{"compound": "SiP", "space_group": "R3m", "system": "2D sheet, 1L", "method": "DFT (r2SCAN)", "harmonic mean of the directional hole effective masses [m0]": 2.784}
{"compound": "Cs2CuMnI2Cl4", "space_group": "Fmmm", "method": "DFT (r2SCAN)", "harmonic mean of the directional hole effective masses [m0]": 0.369, "largest local magnetic moment (spin contribution) [Bohr magnetons]": 4.277}
{"compound": "CsK2I2Br", "space_group": "Cmmm", "method": "DFT (r2SCAN)", "remark": "doubtful", "harmonic mean of the directional hole effective masses [m0]": 1.183}
{"compound": "AlGa3Ti2O10", "space_group": "Cm", "method": "DFT (PBEsol)", "remark": "doubtful", "harmonic mean of the directional hole effective masses [m0]": 1.155}
{"compound": "SrInAlTe4", "space_group": "P4/nbm", "method": "DFT (r2SCAN)", "harmonic mean of the directional hole effective masses [m0]": 0.609}
{"compound": "Zn3S2Te", "space_group": "P63mc", "method": "DFT (r2SCAN)", "harmonic mean of the directional hole effective masses [m0]": 0.333}
{"compound": "K2TlCl3", "space_group": "Immm", "method": "r²SCAN-L", "remark": "doubtful", "harmonic mean of the directional hole effective masses [m0]": 1.147}
{"compound": "HfTiSnS6", "space_group": "Cm", "method": "TM", "harmonic mean of the directional hole effective masses [m0]": 0.892, "median optical transition energy [eV]": 3.650}